Computed values

MgO [Fm-3m], Ga on Mg's site next to N on O's site, charge +1, spin 1/2, about C2v symmetry, nucleus: Mg with 5 O at 2.08 to 2.11 Å and 1 N at 2.22 Å, 2.22 Å from the atom with the most spin | HSE06 | e²qQ/h for ²⁵Mg: 0.82 MHz | spin density integrated over the atom's Voronoi cell: -0.003 electrons | spin-up minus spin-down s occupation in the atom's PAW sphere: -0.001 electrons | p-projected spin magnetization within the atom's PAW sphere: -0.001 electrons